Computed values

Zr<sub>4</sub>C<sub>3</sub> (C2/m), dilute-limit Cu incorporation; r2SCAN; ΔH<sub>sol</sub>(Cu): 0.92 eV; enthalpy of solution of Cu at saturation: 1.09 eV; relaxation volume of the Cu solute: 12.0 Å3; solution enthalpy difference (at saturation minus from the element): 0.16 eV
NbPt<sub>2</sub> (Immm), dilute-limit Cu incorporation; r2SCAN; ΔH<sub>sol</sub>(Cu): 0.02 eV; enthalpy of solution of Cu at saturation: 0.12 eV; relaxation volume of the Cu solute: -2.4 Å3; solution enthalpy difference (at saturation minus from the element): 0.11 eV
FeCo10B3 (Fm-3m), dilute Cu solute; r2SCAN; ΔH<sub>sol</sub>(Cu): 0.47 eV; enthalpy of solution of Cu at saturation: 0.47 eV; relaxation volume of the Cu solute: 1.0 Å3; solution enthalpy difference (at saturation minus from the element): 0.00 eV
Ti<sub>2</sub>TaC<sub>3</sub> (Pnma), dilute-limit Cu incorporation; r2SCAN; ΔH<sub>sol</sub>(Cu): 2.09 eV; enthalpy of solution of Cu at saturation: 2.09 eV; relaxation volume of the Cu solute: 8.4 Å3; solution enthalpy difference (at saturation minus from the element): 0.00 eV